We ran DFT-r2SCAN on Mg substituting for Zr in BaZrO3 (I4/mcm) (1 in 8) (remark: doubtful) and found that its total spin magnetic moment of the cell is 2 μB. When a zinc atom occupying an indium lattice site in Fe$_{7}$InN$_{2}$ (Fm$\bar{3}$m) (1 in 4) is calculated with DFT-PBEsol (remark: doubtful), the total spin magnetic moment of the cell is 45.35 μB. We ran DFT (LDA) on a tellurium atom occupying an antimony lattice site in Ba$_{4}$SbBiO (I4mm) (1 in 5) (remark: doubtful) and found that its total spin magnetic moment of the cell is 0.005 μB and its maximum site-projected spin moment is 0.000 μB. When a gallium atom occupying a platinum lattice site in CaPtF$_{6}$ (R$\bar{3}$) (1 in 4) is calculated with DFT-PBEsol, the total spin magnetic moment of the cell is 1 μB and the maximum site-projected spin moment is 0.143 μB. When an arsenic atom occupying an oxygen lattice site (site 2 of 3) in Fe$_{3}$O$_{4}$ (Cmcm) (1 in 24) is calculated with HISS (remark: doubtful: the cells may differ in a second way, such as a distortion that only some of them made, so their differences needn't come from the stated change), the total spin magnetic moment of the cell is 1 μB. We ran r²SCAN+rVV10 on neutral antisite vanadium on the tellurium sublattice (next to 3 Mn) in a sheet of VMn$_{3}$Te$_{8}$ (36-atom cell) (remark: doubtful: the moment doesn't fit the electron count, so bands are partly filled on this k-mesh) and found that its total spin magnetic moment of the cell is 37.38 μB and its maximum site-projected spin moment is 3.886 μB. We ran TASK on a chromium atom occupying a lithium lattice site in LiLa$_{2}$FeO$_{6}$ (R$\bar{3}$) (1 in 4) (remark: not the ground state) and found that its total spin magnetic moment of the cell is 17 μB and its maximum site-projected spin moment is 3.468 μB. We ran DFT-HSE06 on a tungsten atom occupying a platinum lattice site in L10 PtMn (1 in 16) and found that its total spin magnetic moment of the cell is 0.001 μB. When Mg substituting for Cu in SrCuTaS4 (P21/m) (1 in 4) is calculated with DFT-r2SCAN, the total spin magnetic moment of the cell is 1 μB and the maximum site-projected spin moment is 0.303 μB. We ran LDA (VWN) on a substitutional tungsten atom in face-centered cubic Co (1 in 27) (remark: doubtful) and found that its total spin magnetic moment of the cell is 37.79 μB. We ran DFT-r2SCAN on a neutral Cl vacancy (5-fold site) in Cs2InCl5 (I4mm) (32-atom cell) and found that its total spin magnetic moment of the cell is 0.998 μB and its maximum site-projected spin moment is 0.318 μB. When a boron atom occupying an iron lattice site in rhombohedral BiFeO$_{3}$ (R3c) (1 in 8) is calculated with LDA+U, the total spin magnetic moment of the cell is 5.001 μB and the maximum site-projected spin moment is 4.133 μB. We ran DFT-r2SCAN on a barium atom occupying a potassium lattice site in K$_{2}$B$_{2}$S$_{7}$ (P$\bar{1}$) (1 in 8) and found that its total spin magnetic moment of the cell is 1 μB and its maximum site-projected spin moment is 0.241 μB. We ran DFT-PBEsol on a tin atom occupying an aluminum lattice site (site 2 of 2) in ScAl$_{2}$GaO$_{6}$ (R3) (1 in 8) and found that its total spin magnetic moment of the cell is 0.925 μB and its maximum site-projected spin moment is 0.292 μB. When a bismuth atom occupying a selenium lattice site in KLi$_{2}$SbSe$_{4}$ (I$\bar{4}$2m) (1 in 16) is calculated with DFT-PBEsol (remark: doubtful), the total spin magnetic moment of the cell is 0.333 μB and the maximum site-projected spin moment is 0.086 μB. When a neutral vacancy on the zinc sublattice in RbKZnGe (Amm2) (32-atom cell) is calculated with DFT-PBEsol (remark: doubtful), the total spin magnetic moment of the cell is 0.246 μB and the maximum site-projected spin moment is 0.025 μB. When a phosphorus atom occupying a nitrogen lattice site in MnN (I4/mmm) (1 in 16) is calculated with HISS (remark: doubtful), the total spin magnetic moment of the cell is 0.678 μB. When a phosphorus atom occupying a selenium lattice site in CdInAlSe$_{4}$ (I$\bar{4}$) (1 in 20) is calculated with DFT-PBEsol, the total spin magnetic moment of the cell is 1 μB and the maximum site-projected spin moment is 0.405 μB. When a chromium atom occupying a copper lattice site (site 2 of 2) in SrCaCu$_{2}$F$_{8}$ (I$\bar{4}$) (1 in 8) is calculated with DFT-PBEsol (remark: doubtful: the moment doesn't fit the electron count, so bands are partly filled on this k-mesh), the total spin magnetic moment of the cell is 8.634 μB and the maximum site-projected spin moment is 2.354 μB. When a tungsten atom occupying an indium lattice site in D019 Ni$_{3}$In (1 in 6) is calculated with DFT-PBEsol, the total spin magnetic moment of the cell is 0.000 μB and the maximum site-projected spin moment is 0.000 μB. When a rhenium atom occupying a strontium lattice site (17-fold site) in beta-Sr$_{2}$SiO$_{4}$ (P2$_{1}$/c) (1 in 16) is calculated with MS-PBEl, the total spin magnetic moment of the cell is 3 μB and the maximum site-projected spin moment is 2.456 μB. We ran r²SCAN+rVV10 on a neutral In vacancy (next to 1 N) in In5NP4 (I-4) (30-atom cell) and found that its total spin magnetic moment of the cell is 0.962 μB and its maximum site-projected spin moment is 0.096 μB. We ran SCAN+rVV10 on a neutral O vacancy (3-fold site) in CaTiO3 (Imma) (40-atom cell) (remark: doubtful: the moment doesn't fit the electron count, so bands are partly filled on this k-mesh) and found that its total spin magnetic moment of the cell is 1.556 μB and its maximum site-projected spin moment is 0.154 μB. When a titanium atom occupying a copper lattice site in 3R β-CuCNS (1 in 16) is calculated with DFT-PBEsol, the total spin magnetic moment of the cell is 3 μB and the maximum site-projected spin moment is 1.250 μB.